First-principles data

With AM05, we obtain for Sn_Sb in ScSbO₄ (I4₁md) (site fraction 1/4) (remark: doubtful: it includes the strain energy of another functional's geometry) a ΔE_sub of 1.07 eV.

Calculations on the (010) surface of SrHOBr (C2/m) (d_slab = 8.5 Å) with PBEsol yield an electron affinity χ of 1.85 eV.

With PBEsol, we obtain for the (100) surface of Sr₂Pd₂Ga (C2/c) (d_slab = 9.8 Å) a surface formation energy of 0.76 J/m^2.

With r²SCAN, we obtain for a (001)-oriented slab of RaCrS₂ (thickness t ≈ 9 Å (ordered-cell indices)) a workfunction of 2.86 eV.